Sr2Zn2Ga (C2/m); r2SCAN meta-GGA; stiffness coefficient c44 25.2 GPa; stiffness coefficient c55 14.8 GPa; stiffness coefficient c66 22.6 GPa; stiffness coefficient c15 -1.0 GPa; stiffness coefficient c25 3.1 GPa; stiffness coefficient c35 5.9 GPa
KEr2CuS4 (Cmcm); HSE06 hybrid DFT (remark: 4f levels left out); computed min. direct gap 2.11 eV
Ir3Ge7 (Im-3m); r2SCAN meta-GGA; 5d orbital population per Ir atom (occupied states) 8.0; occupied Ir 5d band center relative to the Fermi level -4.10 eV; 4s orbital population per Ge atom (occupied states) 1.5; occupied Ge 4s band center relative to the Fermi level -9.01 eV; 4p orbital population per Ge atom (occupied states) 2.6; occupied Ge 4p band center relative to the Fermi level -4.42 eV
Fe2Si (P-3m1); r2SCAN meta-GGA; DOS at EF 0.27 per eV per atom